Computed values

We ran r2SCAN on In3PtSc8 (P6_3mc) and found that its PDOS(EF) of scandium 3d orbitals per eV per atom of Sc is 0.53, its PDOS(EF) of platinum 5d orbitals per eV per atom of Pt is 0.070, its PDOS(EF) of indium 5s orbitals per eV per atom of In is 0.005 and its PDOS(EF) of indium 5p orbitals per eV per atom of In is 0.13.